scalar-relativistic Hartree-Fock predicts that a neutral P atom interacting with a neutral La atom in vacuum (lowest electronic state found, unrestricted calculation) (remark: unlike r2SCAN's) has a number of excess majority-spin electrons at a distance of 0.3 Å of 4, a number of excess majority-spin electrons at a distance of 0.45 Å of 2, a number of excess majority-spin electrons at a distance of 1.5 Å of 2, a number of excess majority-spin electrons at a distance of 1.6 Å of 2 and a number of excess majority-spin electrons at a distance of 2.2 Å of 2. LAK ΔSCF on r²SCAN geometries predicts that an O atom (neighbours Ga at 1.85 Å (which has 4 O), Ga at 1.88 Å (4 O), In at 2.11 Å (5 O); 2.6 Å from the defect) at an O vacancy holding one H (charge -1; as H on metal; the missing O was bonded to 2 In and 1 Ga; nearest metals Ga at 2.0 Å, In at 2.6 Å, In at 2.9 Å, Ga at 2.9 Å and Zn at 3.3 Å) in amorphous InGaZnO4 of low density (5.53 g/cm³) (remark: not checked against measurements; a learned potential made the glass; metals trap two of the electrons, and in HSE06 such forms are almost never as stable as charge +1; without the cell's charged background, about 0.2 eV higher per unit of positive charge) has an O 1s core-level binding energy shift relative to the O average in the defect-free film of 0.24 eV. transition-state theory on optB88-vdW//r²SCAN+rVV10 gives tris(acetylacetonato)ruthenium adsorbed on a full inhibitor layer of acetic acid (bound by AcOH + OH* → C2H3O2* + H2O; 3.4 per nm²) on amorphous SiO₂ with 4.1×10¹⁴ OH/cm² (1.45 nm² periodic slab model) (remark: not checked against measurements; crowded by its periodic images; one patch of a glass that a learned potential made; the slab has a lower form; with estimated vibrations) an E_a(molecular desorption, 250 °C) in the Arrhenius rate law of 1.60 eV, a log10 of the molecular desorption rate constant in s⁻¹ at 150 °C of 0.3, a log10 of the molecular desorption rate constant in s⁻¹ at 250 °C of 3.9 and a log10 of the molecular desorption rate constant in s⁻¹ at 350 °C of 6.4. PBEsol on rescaled r²SCAN geometries gives a free-standing 0.63 nm thick (100) film of Mo (Im-3m) (4 atomic layers, with 10.1 Cl atoms/nm² adsorbed in an ordered layer on the top face, 300 K, current along [011]) (remark: not checked against measurements; the adsorbed atoms are so close that they probably repel and overlap; for the clean film: functionals differ widely on its moments) a G_bal/G_bal,clean along the same crystal direction of 0.560. r²SCAN+rVV10 predicts that the removal of one surface atom as H2O(g) on initially bare amorphous HfO2, after adsorbing 2.5 HCl per nm² (1.20 nm² cell) (remark: not checked against measurements; a rebuilt layer, which a real surface needn't reach; an upper bound; one patch of a glass that a learned potential made) has a lowest removal energy found among the sites, with any ligands supplied by the surface of 1.50 eV. a mean-field microkinetic model on rev-vdW-DF2 (worse than guessing on published processes) predicts that Ru thermal ALD on Ru(0001) with Ru(dmpd)2 as precursor and N₂H₄ as co-reactant (doses: 10 Pa for 2 s then 100 Pa for 10 s, with 5 s purges, dmpd: 2,4-dimethylpentadienyl) (remark: this model missed its lab check; the model has no sink for the precursor's carbon, so any that stays limits growth; self-limited growth) has a net GPC (Ru, 300 °C) of 1.1 atoms/nm² and a net GPC (Ru, 400 °C) of 1.1 atoms/nm². r²SCAN+rVV10 gives one tantalum atom on an unsupported, defect-free monolayer of 1H-MoTe₂ (remark: not checked against measurements; the top is a crossing of two electronic states; assumes that the spin changes freely) an energy barrier for passing through the monolayer from its lowest-energy site of 4.40 eV. r²SCAN-D4//ωB97X-D3(BJ) predicts that NiCl₂ + SiH₄ → Ni(SiH₃)Cl + HCl (silylation, gas phase) (remark: not checked against measurements; the saddle lies below the separated products) has a ΔH‡(298 K) relative to separated reactants on the triplet surface of 88.8 kJ mol⁻¹. ωB97X-D3(BJ) gives gaseous Hf(OEt)2⁺ (doublet, cation of: diethoxohafnium) a distance from central Hf to ligand O of 1.844 Å and a ∠O–Hf–O of 115 °. r²SCAN+rVV10//rev-vdW-DF2 gives CH₂CHCHCH₂ on the (211) surface of iridium (remark: the same calculation in rev-vdW-DF2 missed its lab check on binding energies) a ΔG_ads (harmonic approximation, 200 °C, 10 Pa) of -2.43 eV, a ΔG_ads (harmonic approximation, 300 °C, 10 Pa) of -2.14 eV and a ΔG_ads (harmonic approximation, 400 °C, 10 Pa) of -1.86 eV. scalar-relativistic CCSD(T) gives a neutral Ti atom interacting with a neutral Cd atom in vacuum (lowest-lying state found, central collision (b = 0), energy in the centre-of-mass frame) (remark: not checked against measurements) a distance of closest approach r_0 at E = 1000 eV of 0.603 Å and a distance of closest approach r_0 at E = 3000 eV of 0.4155 Å. r²SCAN+rVV10 gives Y-doped layered hexagonal AlN (16.7% of cation sites, layers held flat) (film constrained in plane to the (0001) net of the wurtzite phase, equibiaxial strain -2%, alloy modeled by one Al₄₀Y₈N₄₈ SQS) an effective number of nearest neighbors of Al of 3.3, a mean bond length at Al sites of 1.803 Å, an effective number of nearest neighbors of Y of 4.1, a mean bond length at Y sites of 2.161 Å, an effective number of nearest neighbors of N of 3.0 and a mean bond length at N sites of 1.814 Å. rev-vdW-DF2 predicts that the band of the symmetric C-H stretch of CH3 bonded to Si (3 modes per cell) at the reacting site after the step Si-H* + SiMe3(NMe2) → Si-SiMe3* + HNMe2 on Si(111) with each topmost Si atom capped by a single H (slab model with a cell area of 1.2 nm²) (remark: the product may have lower forms) has an average length of the bonds undergoing the stretching vibration of 1.104 Å. HSE06 (relaxed in HSE06) predicts that the F_O defect in amorphous Ga₂O₃ (O site, d(Ga–O) = 1.84, 1.84, 1.91 Å in the defect-free cell, E_F = E_CBM, chemical potentials from ½F₂ and ½O₂) (remark: a learned potential made the glass; not checked against measurements; one site in one model; may include the glass's own relaxation; the ion has left its site, so it's more like an interstitial near a neutral vacancy) has a formation energy in charge state -1 of 0.39 eV. r²SCAN+rVV10 gives EtCOOH adsorbed on amorphous Al2O3 with 7.2 OH per nm² (coverage 0.90 per nm², intact) (remark: one small patch, and a learned potential made the glass; the surface is metastable, as it has a lower form) a Bader net charge on the adsorbed molecule or its fragments of -0.06 e and a vacuum level shift ΔE_vac due to adsorption of -0.56 eV. r²SCAN+rVV10 predicts that Hf₀.₅Zr₀.₅O₂ with the monoclinic P21/c structure and dual cation substitution by La (12.5%) and Ta (12.5%) (fully relaxed, single Hf₁₂Zr₁₂La₄Ta₄O₆₄ SQS) (remark: not checked against measurements; the polar phase is strongly distorted) has a ΔE relative to the polar Pca2_1 phase of 5.4 meV per formula unit.